RPBE-D3//r2SCAN+rVV10 predicts that GaMe3 adsorbed on bare diamond(100), with symmetric dimers (2×1) (coverage 0.99 per nm², intact) (remark: the same calculation in r2SCAN+rVV10 missed its lab check; partly dissociated, with a bond stretched by over 18%; at best metastable, as a reacted form is lower in r2SCAN+rVV10) has an adsorption energy, defined as E(adsorbate/surface) − E(surface) − E(free adsorbate) of -2.49 eV. rev-vdW-DF2 predicts that atomic I adsorbed on Ni/Si-terminated NiSi(111) precovered with 1.3 iPr-amd per nm² (1.54 nm² cell, iPr-amd: N,N'-diisopropylacetamidinate) (remark: this method missed its lab check on clean surfaces; the layer rearranges into a higher form than its reference, and a lower one may exist) has an energy of adsorption (negative = exothermic) of -2.59 eV. rev-vdW-DF2//r2SCAN+rVV10 predicts that SiHCl3 on Si(111) terminated by one Cl atom per surface Si atom (coverage 0.87 per nm², intact) (remark: not checked against measurements) has an adsorption energy, defined as E(adsorbate/surface) − E(surface) − E(free adsorbate) of -0.27 eV. rev-vdW-DF2 predicts that Ru(CH2CHCHCH2)(CO)3 on O-precovered Ru(0001) (10.1 O/nm²) (1.59 nm² cell) (remark: this method missed its lab check on clean surfaces; a ligand is bound by another atom than usual) has an energy of adsorption (negative = exothermic) of -1.56 eV and an adsorption energy penalty vs. the clean surface (positive = weaker binding) of 2.67 eV. rev-vdW-DF2 predicts that CH3* on CoSi2(111) (Si-terminated) with 5.4 Co per nm² pre-adsorbed (1.12 nm² cell) (remark: this method missed its lab check on clean surfaces; the program warned about an electronic state) has an energy of adsorption (negative = exothermic) of -2.15 eV and an adsorption energy penalty vs. the clean surface (positive = weaker binding) of 0.20 eV. rev-vdW-DF2 predicts that AlH3(N(CH3)3) on Mo(110) with 5.3 I nm⁻² preadsorbed (1.12 nm² cell) (remark: this method missed its lab check on clean surfaces; it may split as it lands) has an energy of adsorption (negative = exothermic) of -2.44 eV. ωB97M-V//r2SCAN+rVV10 predicts that octafluorocyclobutane adsorbed on bare AlN(10-10) (coverage 1.08 per nm², intact) (remark: not checked against measurements) has an adsorption energy, defined as E(adsorbate/surface) − E(surface) − E(free adsorbate) of -0.65 eV. r2SCAN+rVV10 gives the AsH3/monoclinic HfO2(001) adsorption system, bare surface (coverage 0.95 per nm², intact) (remark: not checked against measurements; the surface is metastable, as it has a lower form) an adsorption energy, defined as E(adsorbate/surface) − E(surface) − E(free adsorbate) of -0.82 eV. rev-vdW-DF2//r2SCAN+rVV10 gives trisilylamine adsorbed on hydroxylated wurtzite ZnO(0001), with 5.6 bridging OH per nm² (coverage 0.92 per nm², intact) (remark: not checked against measurements; the slab has an unscreened polarization field; at best metastable, as a reacted form is lower in r2SCAN+rVV10; a bond of the surface opens) an adsorption energy, defined as E(adsorbate/surface) − E(surface) − E(free adsorbate) of -1.17 eV. optB88-vdW//rev-vdW-DF2 predicts that Al(CH3)2Cl adsorbed on the CH3-precovered Al-terminated Al3Ta(110) surface (8.6 CH3/nm²) (1.4 nm² cell) (remark: the same calculation in rev-vdW-DF2 missed its lab check on clean surfaces; the layer has a lower arrangement that the search missed) has an energy of adsorption (negative = exothermic) of -0.69 eV. RPBE//rev-vdW-DF2 predicts that SiH2I2 adsorbed on Si-terminated NbSi2(10-12) precovered with 5.2 I per nm² (1.53 nm² cell) (remark: the same calculation in rev-vdW-DF2 missed its lab check on clean surfaces; the surface itself rearranges) has an energy of adsorption (negative = exothermic) of 0.42 eV. rev-vdW-DF2 gives Ru(acac)2(CO)2 adsorbed on Al-terminated RuAl(100) precovered with 11.2 H per nm² (1.61 nm² cell, acac: acetylacetonate) (remark: this method missed its lab check on clean surfaces) an energy of adsorption (negative = exothermic) of -5.19 eV and an adsorption energy penalty vs. the clean surface (positive = weaker binding) of -0.68 eV. r2SCAN+rVV10//rev-vdW-DF2 predicts that atomic Cl on the Al-terminated (001) facet of θ-CuAl2 pre-dosed with 19.2 H per nm² (1.46 nm² cell) (remark: the same calculation in rev-vdW-DF2 missed its lab check on clean surfaces; the surface itself rearranges) has an energy of adsorption (negative = exothermic) of -4.01 eV and an adsorption energy penalty vs. the clean surface (positive = weaker binding) of -0.09 eV. r2SCAN+rVV10//rev-vdW-DF2 predicts that a single Cl atom bound to the Si-terminated tetragonal WSi2(112) slab already carrying 2.4 O adatoms per nm² (1.24 nm² cell) (remark: the same calculation in rev-vdW-DF2 missed its lab check on clean surfaces; the surface itself rearranges; the layer has a lower arrangement that the search missed) has an energy of adsorption (negative = exothermic) of -3.96 eV and an adsorption energy penalty vs. the clean surface (positive = weaker binding) of -0.03 eV. RPBE-D3//r2SCAN+rVV10 predicts that PH3 adsorbed on bare β-Si3N4(10-10) (coverage 0.76 per nm², intact) (remark: not checked against measurements) has an adsorption energy, defined as E(adsorbate/surface) − E(surface) − E(free adsorbate) of -1.21 eV. rev-vdW-DF2//r2SCAN+rVV10 predicts that ZnEt2 adsorbed on fluorinated rutile GeO2(110), with 5.6 terminal F and 5.6 bridging F per nm² (coverage 0.93 per nm², intact) (remark: not checked against measurements; the gap nearly closes, so it's sensitive to the cell and method; depends on the slab's thickness) has an adsorption energy, defined as E(adsorbate/surface) − E(surface) − E(free adsorbate) of -0.97 eV. HSE06-D3//r2SCAN+rVV10 gives bare 4H-SiC(11-20) with adsorbed SiH2Cl2 (coverage 0.93 per nm², intact) (remark: the same calculation in r2SCAN+rVV10 missed its lab check; at best metastable, as a reacted form is lower in r2SCAN+rVV10) an adsorption energy, defined as E(adsorbate/surface) − E(surface) − E(free adsorbate) of -0.96 eV. r2SCAN+rVV10//rev-vdW-DF2 predicts that H2 adsorbed on Ir(111) precovered with 5.8 N per nm² (1.03 nm² cell) (remark: the same calculation in rev-vdW-DF2 missed its lab check on clean surfaces; a stray imaginary mode, so a lower structure may lie near) has an energy of adsorption (negative = exothermic) of -0.09 eV and an adsorption energy penalty vs. the clean surface (positive = weaker binding) of -0.04 eV. optB88-vdW//rev-vdW-DF2 predicts that chlorine adatom on Si-terminated NiSi2(111) bearing 5.2 preadsorbed chlorine atoms per square nanometre (1.15 nm² cell) (remark: the same calculation in rev-vdW-DF2 missed its lab check on clean surfaces) has an energy of adsorption (negative = exothermic) of -3.33 eV and an adsorption energy penalty vs. the clean surface (positive = weaker binding) of 0.24 eV. RPBE-D3//r2SCAN+rVV10 predicts that MgCp2 adsorbed on hydroxylated hexagonal La2O3(0001), with 10.0 OH per nm² (coverage 0.83 per nm², intact) (remark: not checked against measurements; partly dissociated, with a bond stretched by over 18%; one of several forms of this termination; the surface is metastable, as it has a lower form; a bond of the surface opens) has an adsorption energy, defined as E(adsorbate/surface) − E(surface) − E(free adsorbate) of -1.69 eV. rev-vdW-DF2//r2SCAN+rVV10 predicts that MoCl5 on C-type (bixbyite) Y2O3(111) after fluorination to 3.1 bridging F per square nanometre (coverage 0.52 per nm², intact) (remark: not checked against measurements) has an adsorption energy, defined as E(adsorbate/surface) − E(surface) − E(free adsorbate) of -2.82 eV. ωB97M-V//r2SCAN+rVV10 gives WF6 adsorbed on bare Ge(111), with adatoms and rest atoms (2×2) (coverage 0.60 per nm², intact) (remark: the same calculation in r2SCAN+rVV10 missed its lab check) an adsorption energy, defined as E(adsorbate/surface) − E(surface) − E(free adsorbate) of -0.73 eV. optB88-vdW//rev-vdW-DF2 gives SiH3CH3 on the Si-terminated RhSi(011) surface (MnP type, axes b < a < c) with a precoverage of 8.8 Cl per nm² (1.58 nm² cell) (remark: the same calculation in rev-vdW-DF2 missed its lab check on clean surfaces; a pose with a barely broken bond is lower; an adsorbed state may be short-lived) an energy of adsorption (negative = exothermic) of -0.36 eV. optB88-vdW//rev-vdW-DF2 gives the Al(C2H5)3/CoAl(110) adsorption system (Al/Co-terminated, 4.4 CO/nm² preadsorbed) (0.91 nm² cell) (remark: the same calculation in rev-vdW-DF2 missed its lab check on clean surfaces; a bond is so stretched that an adsorbate may be little more than its pieces; a pose with a barely broken bond is lower; an adsorbed state may be short-lived; it may split as it lands) an energy of adsorption (negative = exothermic) of -1.48 eV and an adsorption energy penalty vs. the clean surface (positive = weaker binding) of 0.19 eV.